Computed values

Pt2CuIn [P4/mmm], holes by r2SCAN with spin–orbit coupling (remark: The undoped crystal's own electrons and holes change the coefficient by 10 μV/K or more up to 10²¹ per cm³ at 300 K, up to 10²¹ at 600 K and up to 10²¹ at 900 K, and the second set's often at heavier doping and lower temperature too. Those values hang on the overlap, and on giving electrons and holes the same relaxation time) → Seebeck coefficient α for a doping density of 1e+18/cm³ at 900 K 1 uV/K, Seebeck coefficient α for a doping density of 1e+19/cm³ at 900 K 1 uV/K, Seebeck coefficient α for a doping density of 1e+20/cm³ at 900 K 1 uV/K, Seebeck coefficient α for a doping density of 1e+21/cm³ at 900 K 2 uV/K
1T-SnSe₂, conduction electrons by r2SCAN with spin–orbit coupling (remark: The undoped crystal's own electrons and holes change the coefficient by 10 μV/K or more up to 10¹⁹ per cm³ at 900 K, and the second set's often at heavier doping and lower temperature too. Those values hang on the gap, and on giving electrons and holes the same relaxation time. r2SCAN usually makes a gap too narrow. HSE06 gives these bands a gap of 1.21 eV) → Seebeck coefficient α for a doping density of 1e+18/cm³ at 900 K -390 uV/K, Seebeck coefficient α for a doping density of 1e+19/cm³ at 900 K -454 uV/K, Seebeck coefficient α for a doping density of 1e+20/cm³ at 900 K -273 uV/K, Seebeck coefficient α for a doping density of 1e+21/cm³ at 900 K -101 uV/K
Li6O(PO4)Br [F-43m], holes by HSE06 with spin–orbit coupling (remark: The holes are so heavy that they may hop rather than move in bands, which the calculation assumes) → Seebeck coefficient α for a doping density of 1e+18/cm³ at 900 K 922 uV/K, Seebeck coefficient α for a doping density of 1e+19/cm³ at 900 K 724 uV/K, Seebeck coefficient α for a doping density of 1e+20/cm³ at 900 K 526 uV/K, Seebeck coefficient α for a doping density of 1e+21/cm³ at 900 K 327 uV/K
InZnGeAs₃ [Cm], conduction electrons by HSE06 with spin–orbit coupling → Seebeck coefficient α for a doping density of 1e+18/cm³ at 900 K -166 uV/K, Seebeck coefficient α for a doping density of 1e+19/cm³ at 900 K -247 uV/K, Seebeck coefficient α for a doping density of 1e+20/cm³ at 900 K -154 uV/K